{"formula": "CH2CCH2 adsorbed on Ru(0001)", "xc": "RPBE//rev-vdW-DF2", "remark": "the same calculation in rev-vdW-DF2 missed its lab check on binding energies", "ΔG_ads (harmonic approximation, 200 °C, 10 Pa) [eV]": -0.18, "ΔG_ads (harmonic approximation, 300 °C, 10 Pa) [eV]": 0.09, "ΔG_ads (harmonic approximation, 400 °C, 10 Pa) [eV]": 0.35}
{"formula": "SiHBr3/Mo3Si(110) (Si-terminated)", "xc": "rev-vdW-DF2", "remark": "this method missed its lab check on binding energies; some starts fell apart, so it may be short-lived", "ΔG_ads (harmonic approximation, 200 °C, 10 Pa) [eV]": 0.68, "ΔG_ads (harmonic approximation, 300 °C, 10 Pa) [eV]": 0.93, "ΔG_ads (harmonic approximation, 400 °C, 10 Pa) [eV]": 1.18}
{"formula": "BHI2* on Mo(321)", "xc": "rev-vdW-DF2", "remark": "this method missed its lab check on binding energies; some starts fell apart, so it may be short-lived", "ΔG_ads (harmonic approximation, 200 °C, 10 Pa) [eV]": -0.10, "ΔG_ads (harmonic approximation, 300 °C, 10 Pa) [eV]": 0.15, "ΔG_ads (harmonic approximation, 400 °C, 10 Pa) [eV]": 0.41}
{"formula": "adsorbed MoO2Cl on the Mo–Si-terminated t-MoSi2(110) surface (t = tetragonal)", "xc": "RPBE//rev-vdW-DF2", "remark": "the same calculation in rev-vdW-DF2 missed its lab check on binding energies", "ΔG_ads (harmonic approximation, 200 °C, 10 Pa) [eV]": -1.53, "ΔG_ads (harmonic approximation, 300 °C, 10 Pa) [eV]": -1.23, "ΔG_ads (harmonic approximation, 400 °C, 10 Pa) [eV]": -0.94}
{"formula": "CH3I adsorbed on Al/Ir-terminated IrAl(110)", "xc": "rev-vdW-DF2", "remark": "this method missed its lab check on binding energies", "ΔG_ads (harmonic approximation, 200 °C, 10 Pa) [eV]": 0.22, "ΔG_ads (harmonic approximation, 300 °C, 10 Pa) [eV]": 0.44, "ΔG_ads (harmonic approximation, 400 °C, 10 Pa) [eV]": 0.66}
{"formula": "[Al(CH3CH(CH2)CH3)2(Me-amd)] adsorbed on a (110)-oriented RhAl substrate with a mixed Al/Rh terminating layer", "case": "Me-amd: N,N'-dimethylacetamidinate", "xc": "r2SCAN+rVV10//rev-vdW-DF2", "remark": "the same calculation in rev-vdW-DF2 missed its lab check on binding energies", "ΔG_ads (harmonic approximation, 200 °C, 10 Pa) [eV]": -0.62, "ΔG_ads (harmonic approximation, 300 °C, 10 Pa) [eV]": -0.26, "ΔG_ads (harmonic approximation, 400 °C, 10 Pa) [eV]": 0.10}
{"formula": "SiI3N(C(CH3)(NCH(CH3)2))(CH(CH3)2)/CoSi(100) (Co/Si-terminated)", "xc": "optB88-vdW//rev-vdW-DF2", "remark": "the same calculation in rev-vdW-DF2 missed its lab check on binding energies; an adsorbate has partly split; a lower, chelated state may have been missed", "ΔG_ads (harmonic approximation, 200 °C, 10 Pa) [eV]": -1.16, "ΔG_ads (harmonic approximation, 300 °C, 10 Pa) [eV]": -0.85, "ΔG_ads (harmonic approximation, 400 °C, 10 Pa) [eV]": -0.55}
{"formula": "Si3H8 adsorbed on Si-terminated TaSi2(10-12)", "xc": "r2SCAN+rVV10//rev-vdW-DF2", "remark": "the same calculation in rev-vdW-DF2 missed its lab check on binding energies; some starts fell apart, so it may be short-lived", "ΔG_ads (harmonic approximation, 200 °C, 10 Pa) [eV]": 0.15, "ΔG_ads (harmonic approximation, 300 °C, 10 Pa) [eV]": 0.44, "ΔG_ads (harmonic approximation, 400 °C, 10 Pa) [eV]": 0.72}
{"formula": "[Al(N(CH3)2)2(Me-amd)] adsorbed on a (110)-oriented NiAl substrate with a mixed Al/Ni terminating layer", "case": "Me-amd: N,N'-dimethylacetamidinate", "xc": "optB88-vdW//rev-vdW-DF2", "remark": "the same calculation in rev-vdW-DF2 missed its lab check on binding energies", "ΔG_ads (harmonic approximation, 200 °C, 10 Pa) [eV]": -0.47, "ΔG_ads (harmonic approximation, 300 °C, 10 Pa) [eV]": -0.07, "ΔG_ads (harmonic approximation, 400 °C, 10 Pa) [eV]": 0.32}
{"formula": "CH2CNH adsorbed on Si-terminated NiSi2(111)", "xc": "optB88-vdW//rev-vdW-DF2", "remark": "the same calculation in rev-vdW-DF2 missed its lab check on binding energies", "ΔG_ads (harmonic approximation, 200 °C, 10 Pa) [eV]": -0.54, "ΔG_ads (harmonic approximation, 300 °C, 10 Pa) [eV]": -0.25, "ΔG_ads (harmonic approximation, 400 °C, 10 Pa) [eV]": 0.04}
{"formula": "SiHCl3 adsorbed on Ir(111)", "xc": "optB88-vdW//rev-vdW-DF2", "remark": "the same calculation in rev-vdW-DF2 missed its lab check on binding energies; some starts fell apart, so it may be short-lived", "ΔG_ads (harmonic approximation, 200 °C, 10 Pa) [eV]": 0.61, "ΔG_ads (harmonic approximation, 300 °C, 10 Pa) [eV]": 0.84, "ΔG_ads (harmonic approximation, 400 °C, 10 Pa) [eV]": 1.07}
{"formula": "PF3 on the Ru/Si-terminated CsCl-type RuSi(110) surface", "xc": "optB88-vdW//rev-vdW-DF2", "remark": "the same calculation in rev-vdW-DF2 missed its lab check on binding energies", "ΔG_ads (harmonic approximation, 200 °C, 10 Pa) [eV]": -0.25, "ΔG_ads (harmonic approximation, 300 °C, 10 Pa) [eV]": 0.00, "ΔG_ads (harmonic approximation, 400 °C, 10 Pa) [eV]": 0.25}